Computed values

1. Ba3Ca2(PO4)3F (P63/m): r2SCAN meta-GGA Bader volume averaged over Ba sites 23.6 Å^3, Bader volume averaged over Ca sites 12.8 Å^3, Bader volume averaged over P sites 2.8 Å^3, Bader volume averaged over O sites 15.8 Å^3, Bader volume averaged over F sites 17.8 Å^3
2. Sb3SeBr7 (P3m1): r2SCAN meta-GGA r2SCAN gap without SOC 1.96 eV
3. Nb2W5 (R-3m): r2SCAN meta-GGA K0 274 GPa
4. CsZnO (Immm): r2SCAN+rVV10 conduction-band density-of-states effective mass 3.1 m₀, effective conduction band density of states (300 K) 1.4e+20 cm⁻³, energy difference between the first and second conduction bands 2.03 eV, hole effective mass mh* 1.1 m₀, hole DOS effective mass 3.6 m₀, effective density of states in the valence band at 300 K 1.7e+20 cm⁻³
5. Na3Gd(PO4)2 (P-1): r2SCAN meta-GGA electric field gradient (EFG) Vzz at gadolinium nuclei -10.6 ×10²¹ V/m², (Vxx − Vyy)/Vzz at the Gd site 0.88, abs(CQ) for Gd 326 MHz, highest nuclear quadrupole resonance frequency of gadolinium 183 MHz
6. BaMgAgBi2 (I-4m2): r2SCAN+rVV10 number of 6p electrons per bismuth atom in filled states 4.4, occupied Bi 6p band centre relative to EF -2.24 eV
7. C4H6O3 (P21/c): r2SCAN+rVV10 me* 2.70 m₀
8. La8AsSe4S3 (R-3m): r2SCAN+rVV10 product of resistivity and electron mean free path along the least favourable axis 29.4 ×10⁻¹⁶ Ω m²
9. CaPd4ZnAl2 (R-3m): r2SCAN meta-GGA elastic stiffness C11 189 GPa, elastic stiffness C12 97.5 GPa, elastic stiffness C13 57.1 GPa, elastic stiffness C33 82.4 GPa, elastic stiffness C44 35.0 GPa, elastic stiffness C14 -15.9 GPa
10. ordered CsIn0.5Al0.5Cl3 (Fm-3m): r2SCAN+rVV10 dNN(Al–Cl) 2.33 Å, dNN(In–Cl) 2.97 Å, dNN(Cs–Cl) 3.77 Å
11. GaPO2S2 (C2): r2SCAN + spin-orbit coupling spin splitting of the valence band 0.00 meV, conduction-electron spin splitting 0.00 meV
12. ordered Cs0.5Na0.5TlCl2 (Imma): r2SCAN+rVV10 theoretical spin-orbit-corrected direct band-gap energy 3.06 eV
13. Ba2TiTaS6 (R-3m): r2SCAN meta-GGA number of 5p electrons per barium atom in filled states 6.0, barycentre of the filled part of the Ba 5p band referenced to the valence band edge Ev -13.32 eV, number of 3d electrons per titanium atom in filled states 2.7, barycentre of the filled part of the Ti 3d band referenced to the valence band edge Ev -3.25 eV, number of 5d electrons per tantalum atom in filled states 3.7, number of 3p electrons per sulfur atom in filled states 4.9
14. CsAgMnCl4 (P21/m): r2SCAN+U+rVV10 shifted to the HSE06 gap direct-transition absorption onset at α = 1 × 10⁴ cm⁻¹ 4.89 eV, theoretical absorption onset relative to the band gap 0.45 eV, direct-transition absorption onset at α = 10 × 10⁴ cm⁻¹ 5.68 eV, 589 nm absorption coefficient due to k-conserving transitions 0.00 per μm, ideal solar cell efficiency for a 0.5 μm thick absorber with direct absorption only 0.0 %
15. CuPdSbS3 (P212121): r2SCAN + spin-orbit coupling spin splitting of the valence band 28 meV, conduction-electron spin splitting 21 meV
16. MgRh4Ga3 (R-3m): r2SCAN meta-GGA electric field gradient (EFG) Vzz at magnesium nuclei 0.13 ×10²¹ V/m², (Vxx − Vyy)/Vzz at the Mg site 0.00, abs(CQ) for Mg 0.638 MHz, highest nuclear quadrupole resonance frequency of magnesium 0.191 MHz
17. Rb3Ga2F9 (P63/mmc): HSE06 hybrid DFT theoretical smallest direct band-gap energy Eg,dir 8.32 eV, theoretical energy gap including spin-orbit interaction 8.31 eV
18. Zr4FeZn (P4/mcc): r2SCAN meta-GGA number of 4d electrons per zirconium atom in filled states 3.2, occupied Zr 4d band centre relative to EF -1.35 eV, number of 3d electrons per iron atom in filled states 6.8, occupied Fe 3d band centre relative to EF -2.39 eV, number of 3d electrons per zinc atom in filled states 9.9, occupied Zn 3d band centre relative to EF -7.23 eV
19. CaPt3Si (I4mm): r2SCAN meta-GGA volume-normalised absorption cross-section of a small spherical particle in water over 400–700 nm 16 μm²/μm³, volume-normalised absorption cross-section of a small spherical particle in water over 700–1350 nm 3.3 μm²/μm³
20. Ca5Pt2Ag2 (Cmce): r2SCAN meta-GGA mean Bader charge on calcium atoms 1.34 e, mean Bader charge on platinum atoms -1.93 e, mean Bader charge on silver atoms -1.42 e
21. Sr3ZnTc2O9 (P-3m1): r2SCAN meta-GGA average volume per atom 12.3 Å3/atom
22. K2TlCaCl6 (P21/c): r2SCAN+rVV10 magnitude of ms(Tl) with SOC 0.28 μ_B
23. LuZn3As3 (P63/mmc): r2SCAN meta-GGA theoretical smallest direct band-gap energy Eg,dir 1.00 eV
24. Sc4Mg3Pt (P4/mmm): r2SCAN meta-GGA number of 3d electrons per scandium atom in filled states 2.0, occupied Sc 3d band centre relative to EF -1.31 eV, number of 5d electrons per platinum atom in filled states 9.0, occupied Pt 5d band centre relative to EF -3.74 eV